Calculated properties

Formula	Space group	Case	Functional	Result
CsGa<sub>2</sub>Pt	R-3m	(0001) surface plane	r2SCAN+rVV10	WF 1.72 eV
Ac<sub>2</sub>BiO<sub>2</sub>	I4/mmm	-	DFT (r2SCAN)	weighted surface energy γ̄ (Wulff shape) 0.67 J m-2; Wulff area fraction of the main facet family 49 %; flatness of the equilibrium crystal shape 1; Wulff shape elongation 1.08; sphericity of the equilibrium crystal shape 0.90; formation energy ΔE<sub>f</sub> for a 5 nm crystallite -2.737 eV per atom
HfO<sub>6</sub>Ti<sub>2</sub>V	R3	neutral oxygen-site vacancy, μ_O at the O-rich limit	DFT (r2SCAN)	formation energy E<sub>f</sub> 6.31 eV
Zn2Ta2Mo3N8	Cmcm	-	DFT (r2SCAN)	calculated minimum direct band gap 0.95 eV
Ga<sub>2</sub>O<sub>2</sub>Sc	R-3m	(0001) surface plane	DFT (r2SCAN)	WF 3.90 eV
CN<sub>2</sub>OZn<sub>2</sub>	P-4m2	-	hybrid DFT (HSE06)	calculated minimum direct band gap 4.03 eV
As<sub>2</sub>GaIn	Pna2<sub>1</sub>	neutral indium-site vacancy	DFT (r2SCAN)	change in net magnetic moment per vacancy 0.00 μB
AlB<sub>8</sub>Ti<sub>5</sub>	P6<sub>3</sub>/mmc	(0001) surface plane	DFT (r2SCAN)	surface formation energy 2.19 J m-2